Simulation summary

Formula & Space group & Case & Method & Remark & Lowest optical phonon at the zone centre (negative if imaginary) [cm⁻¹] \\
\hline
tetragonal MnAuAl4 & I422 & - & SevenNet-0 (machine-learned potential) & doubtful: it relaxed to a cell whose proportions differ from the given one's by over 8% & 65.10 \\
CoF2 & P42/mnm & -1.6% biaxial strain in the (001) plane & PBEsol & doubtful & 64.70 \\
monoclinic In3As2Sb & Pm & - & MACE-MPA-0+D3(BJ) (machine-learned potential) & - & 30.32 \\
monoclinic TaVMoO8 & Cm & - & MACE-MPA-0 (machine-learned potential) & - & -160.5 \\
orthorhombic CuZnAlBi2 & Pmmm & - & PBE+D3(BJ) & - & -112.6 \\
orthorhombic InAl2N3 & Immm & - & PBEsol & doubtful & 92.48 \\
InGaSe2 & P63mc & - & PET-OMat-S+D3(BJ) (machine-learned potential) & - & 18.19 \\
CuPt-ordered GaAlAs2 & R3m & +1.5% uniaxial strain along [1-100] & PBE & - & 65.11 \\
InLiO & P4/mmm & - & LDA & - & 80.53 \\
hexagonal Ba2AgAuBi2 & P-6m2 & -2% strain applied along the [0001] axis & LDA & - & 15.97 \\
orthorhombic Cu3TaAs2I2 & Cmm2 & under an applied pressure of 6 GPa & PET-MAD-S 1.6 (machine-learned potential) & - & 46.63 \\
trigonal Cd2BiNTe6 & P31m & - & MACE-MPA-0 (machine-learned potential) & - & 10.30 \\
orthorhombic Rb2PdTe2 & Immm & biaxially strained by +3% in the (001) plane, cell otherwise fixed & PET-OMat-S (machine-learned potential) & - & 38.87 \\
B2 W0.5Mo0.5 & - & -1.5% strain applied along the [111] axis & PET-OMAD-S (machine-learned potential) & - & 179.9 \\
Cd3Mg3S5Te & P3m1 & - & PET-OMat-S (machine-learned potential) & - & 22.57 \\
rhombohedral ordered CdSn0.5Ge0.5O3 & R3 & - & PBEsol & - & 77.21 \\